amorphous In-Ga-Zn oxide (In:Ga:Zn = 2:1:2), Zn atom (neighbours O at 1.84, 1.87 and 2.16 Å; nearest metal Zn at 2.81 Å; 2.08 Å from the defect) at an O vacancy (charge +1; the missing O was bonded to 1 In and 3 Zn; nearest metals Zn at 1.5 Å, Zn at 2.1 Å, In at 2.5 Å, Zn at 3.5 Å and Ga at 3.6 Å) by HSE06 on r²SCAN geometries (remark: a learned potential made the glass; it may ionize in a larger cell; this form is never the stable one in HSE06) -> atomic s spin population ρs in the PAW sphere 0.018 electrons, p-orbital spin population in the atom's PAW sphere 0.029 electrons, on-site d spin population (PAW sphere) 0.015 electrons
amorphous InGaZnO4 (cooled at 3 K/ps), In atom (neighbours O at 2.10, 2.16, 2.19, 2.25, 2.25 and 2.43 Å; nearest metal In at 3.10 Å; 2.49 Å from the defect) at interstitial H (charge 0; as H on metal; nearest metals Zn at 1.8 Å, Zn at 1.9 Å, In at 2.5 Å, Ga at 2.8 Å and Zn at 3.4 Å) by DFT (r2SCAN) (remark: a learned potential made the glass; the structure isn't a minimum in HSE06; this form is never the stable one in HSE06) -> atomic s spin population ρs in the PAW sphere -0.003 electrons, p-orbital spin population in the atom's PAW sphere -0.004 electrons, on-site d spin population (PAW sphere) 0.000 electrons
amorphous In-Ga-Zn oxide (In:Ga:Zn = 1:1:4), In atom (neighbours O at 2.07, 2.08, 2.10, 2.15 and 2.19 Å; nearest metal Ga at 2.86 Å; 2.41 Å from the defect) at an O vacancy (charge +1; the missing O was bonded to 1 In and 3 Zn; nearest metals Zn at 1.7 Å, Zn at 1.7 Å, Zn at 1.9 Å, In at 2.4 Å and Ga at 3.6 Å) by LAK on r²SCAN geometries (remark: a learned potential made the glass; this form is never the stable one in HSE06) -> atomic s spin population ρs in the PAW sphere -0.002 electrons, p-orbital spin population in the atom's PAW sphere -0.002 electrons, on-site d spin population (PAW sphere) 0.002 electrons
amorphous In-Zn oxide (In:Zn = 5:1), In atom (neighbours O at 2.12, 2.18, 2.22, 2.25 and 2.30 Å; nearest metal Zn at 2.88 Å; 1.95 Å from the defect) with the most spin in its sphere at an O vacancy (charge +1; the missing O was bonded to 1 In and 2 Zn; nearest metals Zn at 1.8 Å, In at 2.0 Å, Zn at 2.3 Å, In at 3.1 Å and In at 3.6 Å) by HSE06 on r²SCAN geometries (remark: a learned potential made the glass; it may ionize in a larger cell; this form is never the stable one in HSE06) -> atomic s spin population ρs in the PAW sphere 0.085 electrons, p-orbital spin population in the atom's PAW sphere 0.065 electrons, on-site d spin population (PAW sphere) 0.011 electrons
amorphous ternary oxide containing gallium and zinc in a mole ratio of 5 to 1, Ga atom (neighbours O at 1.81, 1.90 and 1.94 Å; nearest metal Ga at 3.06 Å; 1.97 Å from the defect) with the most spin in its sphere at an O vacancy (charge +1; the missing O was bonded to 3 Ga; nearest metals Ga at 1.6 Å, Ga at 2.0 Å, Ga at 2.1 Å, Zn at 3.1 Å and Ga at 3.1 Å) by LAK on r²SCAN geometries (remark: a learned potential made the glass; this form is never the stable one in HSE06) -> atomic s spin population ρs in the PAW sphere 0.169 electrons, p-orbital spin population in the atom's PAW sphere 0.121 electrons, on-site d spin population (PAW sphere) -0.002 electrons
amorphous In-Ga-Zn oxide (In:Ga:Zn = 5:1:3), In atom (neighbours O at 2.09, 2.10, 2.15, 2.15 and 2.27 Å; nearest metal Zn at 3.09 Å; 5.23 Å from the defect) at an O vacancy (charge +1; the missing O was bonded to 3 In and 1 Zn; nearest metals Zn at 1.8 Å, In at 2.2 Å, In at 2.3 Å, In at 2.5 Å and In at 3.6 Å) by HSE06 on r²SCAN geometries (remark: a learned potential made the glass; it may ionize in a larger cell; this form is never the stable one in HSE06) -> atomic s spin population ρs in the PAW sphere 0.003 electrons, p-orbital spin population in the atom's PAW sphere 0.001 electrons, on-site d spin population (PAW sphere) 0.000 electrons
amorphous 1:3:6 indium-gallium-zinc oxide, H atom (neighbours Zn at 1.74 Å (which has 3 O), Zn at 1.75 Å (3 O); nearest O at 2.42 and 2.45 Å) with the most spin in its sphere at interstitial H (charge 0; as H on metal; nearest metals Zn at 1.7 Å, Zn at 1.7 Å, Ga at 2.8 Å, Zn at 2.8 Å and Zn at 3.1 Å) by HSE06 on r²SCAN geometries (remark: a learned potential made the glass; the structure isn't a minimum in HSE06; this form is never the stable one in HSE06) -> atomic s spin population ρs in the PAW sphere 0.210 electrons
amorphous ternary oxide containing gallium and zinc in a mole ratio of 2 to 1, Ga atom (neighbours O at 1.76, 1.88 and 1.89 Å; nearest metal Ga at 2.88 Å; 1.39 Å from the defect) with the most spin in its sphere at an O vacancy (charge +1; the missing O was bonded to 2 Ga and 1 Zn; nearest metals Ga at 1.4 Å, Ga at 1.8 Å, Zn at 2.6 Å, Ga at 3.5 Å and Zn at 3.6 Å) by HSE06 on r²SCAN geometries (remark: a learned potential made the glass; this form is never the stable one in HSE06) -> atomic s spin population ρs in the PAW sphere 0.053 electrons, p-orbital spin population in the atom's PAW sphere 0.085 electrons, on-site d spin population (PAW sphere) 0.016 electrons
amorphous 1:2:1 indium-gallium-zinc oxide, Ga atom (neighbours O at 1.82, 1.85, 1.86 and 1.86 Å; nearest metal Zn at 2.81 Å; 2.31 Å from the defect) at interstitial H (charge 0; as H on metal; nearest metals Zn at 1.7 Å, Ga at 2.3 Å, Ga at 2.6 Å, Ga at 2.9 Å and Ga at 3.0 Å) by LAK on r²SCAN geometries (remark: a learned potential made the glass; this form is never the stable one in HSE06) -> atomic s spin population ρs in the PAW sphere -0.004 electrons, p-orbital spin population in the atom's PAW sphere -0.006 electrons, on-site d spin population (PAW sphere) 0.001 electrons
amorphous 3:1:2 indium-gallium-zinc oxide, O atom (neighbours Zn at 2.06 Å (which has 4 O), In at 2.09 Å (6 O), In at 2.12 Å (5 O); 2.38 Å from the defect) at interstitial H (charge 0; as H on metal; nearest metals Zn at 1.7 Å, Zn at 1.9 Å, Zn at 2.7 Å, In at 3.0 Å and Zn at 3.1 Å) by HSE06 on r²SCAN geometries (remark: a learned potential made the glass; the structure isn't a minimum in HSE06; this form is never the stable one in HSE06) -> atomic s spin population ρs in the PAW sphere 0.007 electrons, p-orbital spin population in the atom's PAW sphere 0.115 electrons
amorphous 1:4:1 indium-gallium-zinc oxide, O atom (neighbours Ga at 1.83 Å (which has 4 O), Zn at 2.04 Å (4 O), In at 2.20 Å (6 O); 3.07 Å from the defect) at an O vacancy (charge +1; the missing O was bonded to 1 Ga and 2 Zn; nearest metals Ga at 1.8 Å, Zn at 2.0 Å, Zn at 2.3 Å, Ga at 3.2 Å and Ga at 3.5 Å) by DFT (r2SCAN) (remark: a learned potential made the glass; this form is never the stable one in HSE06) -> atomic s spin population ρs in the PAW sphere 0.003 electrons, p-orbital spin population in the atom's PAW sphere 0.032 electrons
amorphous In-Ga-Zn oxide (In:Ga:Zn = 1:3:2), H atom (neighbours Ga at 1.60 Å (which has 3 O), Zn at 1.85 Å (3 O); nearest O at 2.64 and 2.65 Å) at an O vacancy holding two H (charge +1; as one H on metal and a hydroxyl; the missing O was bonded to 2 Ga and 2 Zn; nearest metals Zn at 1.7 Å, Ga at 1.9 Å, Ga at 2.3 Å, Zn at 2.5 Å and Ga at 3.4 Å) by DFT (r2SCAN) (remark: a learned potential made the glass; it may ionize in a larger cell; this form is never the stable one in HSE06) -> atomic s spin population ρs in the PAW sphere 0.011 electrons
amorphous-phase Ga₂O₃, Ga atom (neighbours O at 1.80, 1.80, 1.87 and 1.88 Å; nearest metal Ga at 2.86 Å; 2.11 Å from the defect) at an O vacancy (charge +1; the missing O was bonded to 3 Ga; nearest metals Ga at 1.8 Å, Ga at 2.1 Å, Ga at 3.0 Å, Ga at 3.2 Å and Ga at 3.3 Å) by DFT (r2SCAN) (remark: a learned potential made the glass; this form is never the stable one in HSE06) -> atomic s spin population ρs in the PAW sphere 0.001 electrons, p-orbital spin population in the atom's PAW sphere 0.003 electrons, on-site d spin population (PAW sphere) 0.005 electrons
amorphous ternary oxide containing gallium and zinc in a mole ratio of 1 to 2, Zn atom (neighbours O at 1.95, 2.02, 2.03 and 2.06 Å; nearest metal Zn at 3.02 Å; 4.21 Å from the defect) at an O vacancy (charge +1; the missing O was bonded to 1 Ga and 2 Zn; nearest metals Ga at 1.8 Å, Zn at 2.1 Å, Zn at 2.3 Å, Zn at 3.2 Å and Ga at 3.4 Å) by HSE06 on r²SCAN geometries (remark: a learned potential made the glass; it may ionize in a larger cell; this form is never the stable one in HSE06) -> atomic s spin population ρs in the PAW sphere 0.008 electrons, p-orbital spin population in the atom's PAW sphere 0.004 electrons, on-site d spin population (PAW sphere) 0.000 electrons
amorphous ternary oxide containing gallium and zinc in a mole ratio of 1 to 5, Zn atom (neighbours O at 1.83, 1.93 and 2.02 Å; nearest metal Zn at 2.80 Å; 3.68 Å from the defect) at an O vacancy holding one H (charge 0; as H on metal; the missing O was bonded to 4 Zn; nearest metals Zn at 1.7 Å, Zn at 2.1 Å, Zn at 2.2 Å, Zn at 2.7 Å and Ga at 3.2 Å) by HSE06 on r²SCAN geometries (remark: a learned potential made the glass; it may ionize in a larger cell; this form is never the stable one in HSE06) -> atomic s spin population ρs in the PAW sphere 0.006 electrons, p-orbital spin population in the atom's PAW sphere 0.003 electrons, on-site d spin population (PAW sphere) 0.000 electrons
amorphous ternary oxide containing indium and gallium in a mole ratio of 1 to 5, In atom (neighbours O at 2.08, 2.09, 2.10, 2.22 and 2.38 Å; nearest metal Ga at 2.92 Å; 2.24 Å from the defect) at an O vacancy (charge +1; the missing O was bonded to 2 In and 2 Ga; nearest metals Ga at 2.1 Å, In at 2.2 Å, In at 2.2 Å, Ga at 2.6 Å and Ga at 3.1 Å) by HSE06 on r²SCAN geometries (remark: a learned potential made the glass; this form is never the stable one in HSE06) -> atomic s spin population ρs in the PAW sphere 0.048 electrons, p-orbital spin population in the atom's PAW sphere 0.036 electrons, on-site d spin population (PAW sphere) 0.012 electrons
amorphous In-Ga-Zn oxide (In:Ga:Zn = 2:1:3), H atom (neighbours Zn at 1.69 Å (which has 3 O), In at 2.10 Å (4 O); nearest O at 2.75 and 2.83 Å) at an O vacancy holding one H (charge 0; as H on metal; the missing O was bonded to 2 In, 1 Ga and 1 Zn; nearest metals Zn at 2.1 Å, In at 2.2 Å, In at 2.2 Å, Ga at 2.2 Å and Zn at 3.4 Å) by HSE06 on r²SCAN geometries (remark: a learned potential made the glass; this form is never the stable one in HSE06) -> atomic s spin population ρs in the PAW sphere 0.032 electrons
amorphous In-Ga-Zn oxide (In:Ga:Zn = 4:1:1), O atom (neighbours Zn at 1.91 Å (which has 4 O), In at 2.17 Å (6 O), In at 2.21 Å (6 O), In at 2.23 Å (6 O); 2.35 Å from the defect) at interstitial H (charge 0; as H on metal; nearest metals Zn at 2.0 Å, In at 2.2 Å, Zn at 2.6 Å, In at 2.8 Å and In at 3.1 Å) by HSE06 on r²SCAN geometries (remark: a learned potential made the glass; the structure isn't a minimum in HSE06; this form is never the stable one in HSE06) -> atomic s spin population ρs in the PAW sphere 0.004 electrons, p-orbital spin population in the atom's PAW sphere 0.063 electrons
amorphous In-Ga-Zn oxide (In:Ga:Zn = 1:1:2), H atom (neighbours Zn at 1.64 Å (which has 3 O), Zn at 1.84 Å (4 O); nearest O at 2.31 and 2.56 Å) at an O vacancy holding one H (charge 0; as H on metal; the missing O was bonded to 1 In, 1 Ga and 2 Zn; nearest metals In at 2.0 Å, In at 2.0 Å, Zn at 2.1 Å, Ga at 2.6 Å and Zn at 3.3 Å) by DFT (r2SCAN) (remark: a learned potential made the glass; it may ionize in a larger cell; this form is never the stable one in HSE06) -> atomic s spin population ρs in the PAW sphere 0.004 electrons
amorphous 4:2:3 indium-gallium-zinc oxide, In atom (neighbours O at 2.05, 2.12, 2.12, 2.15, 2.19 and 2.61 Å; nearest metal Zn at 3.12 Å; 4.78 Å from the defect) at an O vacancy (charge +1; the missing O was bonded to 2 In and 1 Zn; nearest metals In at 2.0 Å, Zn at 2.1 Å, In at 2.2 Å, Ga at 3.5 Å and In at 3.5 Å) by HSE06 on r²SCAN geometries (remark: a learned potential made the glass; it may ionize in a larger cell; this form is never the stable one in HSE06) -> atomic s spin population ρs in the PAW sphere 0.003 electrons, p-orbital spin population in the atom's PAW sphere 0.001 electrons, on-site d spin population (PAW sphere) 0.000 electrons
amorphous In-Ga-Zn oxide (In:Ga:Zn = 2:3:1), Ga atom (neighbours O at 1.84, 1.85, 1.89 and 1.92 Å; nearest metal Zn at 3.03 Å; 4.39 Å from the defect) at an O vacancy (charge +1; the missing O was bonded to 1 In and 2 Ga; nearest metals Ga at 1.8 Å, Ga at 2.0 Å, In at 2.3 Å, Ga at 3.4 Å and Zn at 3.6 Å) by LAK on r²SCAN geometries (remark: a learned potential made the glass; this form is never the stable one in HSE06) -> atomic s spin population ρs in the PAW sphere 0.004 electrons, p-orbital spin population in the atom's PAW sphere 0.003 electrons, on-site d spin population (PAW sphere) 0.001 electrons
amorphous 2:1:1 indium-gallium-zinc oxide, In atom (neighbours O at 2.11, 2.17, 2.17, 2.18 and 2.21 Å; nearest metal Ga at 3.11 Å; 2.64 Å from the defect) at an O vacancy holding one H (charge 0; as H on metal; the missing O was bonded to 3 In and 1 Zn; nearest metals Ga at 1.7 Å, In at 1.8 Å, In at 2.3 Å, Zn at 2.9 Å and In at 3.6 Å) by LAK on r²SCAN geometries (remark: a learned potential made the glass; this form is never the stable one in HSE06) -> atomic s spin population ρs in the PAW sphere 0.004 electrons, p-orbital spin population in the atom's PAW sphere 0.003 electrons, on-site d spin population (PAW sphere) 0.001 electrons
amorphous ternary oxide containing indium and zinc in a mole ratio of 1 to 1, In atom (neighbours O at 2.05, 2.14, 2.17, 2.23 and 2.42 Å; H at 2.12 Å; nearest metal Zn at 3.03 Å; 2.12 Å from the defect) at an O vacancy holding two H (charge +1; as two H on metals; the missing O was bonded to 2 In and 1 Zn; nearest metals Zn at 1.8 Å, In at 2.1 Å, In at 2.2 Å, In at 3.2 Å and In at 3.4 Å) by DFT (r2SCAN) (remark: a learned potential made the glass; the structure isn't a minimum in HSE06; this form is never the stable one in HSE06) -> atomic s spin population ρs in the PAW sphere -0.002 electrons, p-orbital spin population in the atom's PAW sphere -0.001 electrons, on-site d spin population (PAW sphere) 0.003 electrons
amorphous ternary oxide containing gallium and zinc in a mole ratio of 1 to 1, O atom (neighbours Ga at 1.87 Å (which has 4 O), Ga at 1.88 Å (4 O), Zn at 2.00 Å (3 O); 3.35 Å from the defect) at an O vacancy holding one H (charge 0; as H on metal; the missing O was bonded to 2 Ga and 1 Zn; nearest metals Ga at 1.8 Å, Zn at 2.0 Å, Ga at 2.9 Å, Zn at 3.0 Å and Zn at 3.1 Å) by DFT (r2SCAN) (remark: a learned potential made the glass; this form is never the stable one in HSE06) -> atomic s spin population ρs in the PAW sphere 0.007 electrons, p-orbital spin population in the atom's PAW sphere 0.051 electrons